Calculated properties

According to PBE, a nanosheet of ordered Sn₀.₅Ge₀.₅Te₁.₅Se₀.₅ (remark: doubtful: the cell and its end members may not have kept one structure) has a mixing energy relative to isostructural SnGeSe₄ and SnGeTe₄ sheets of 20.26 meV atom⁻¹.

At the WC level, a nanosheet of ordered Sn₀.₅Ge₀.₅TeSe (remark: doubtful: it includes the strain energy of another functional's geometry) shows a mixing energy relative to isostructural SnGeSe₄ and SnGeTe₄ sheets of 31.16 meV atom⁻¹.